1. FrCrF6 (#166), spin-restricted: r²SCAN mean atomic volume 18.0 Å³/atom
2. AuIn2 (#62), biaxially strained by +1.6% in the (100) plane, cell otherwise fixed: r²SCAN mean nearest-neighbour distance 2.865 Å, shortest bond length from In to its first coordination sphere 2.791 Å, maximum distance from In to its first-shell neighbors 3.606 Å
3. C10H6As4Te4 (#69): r²SCAN+D3(BJ)-ATM heat of formation 0.42 eV atom⁻¹
4. KInI3 (#148): SevenNet-l3i5 (machine-learned potential) C44 5.39 GPa, Poisson's ratio from the Hill-averaged bulk and shear moduli 0.314, polycrystalline longitudinal elastic wave velocity vl 1.880 km s⁻¹, vt (polycrystal) 0.979 km s⁻¹, Debye temperature ΘD from the average sound velocity 89.81 K
5. KInBr3 (#148): SevenNet-l3i5 (machine-learned potential) softest optical mode frequency at q = 0 (negative if unstable) 32.56 1/cm
6. Be3Cd3SeTe5 (#156): LDA calculated bandgap 0.59 eV
7. AgInSiSe4 (#82): MS2 heat of formation -0.41 eV atom⁻¹
8. ordered Zn0.5Hg0.5S (#11), fixed CdHgS2 cell: HSEsol average electron effective mass 0.21 m0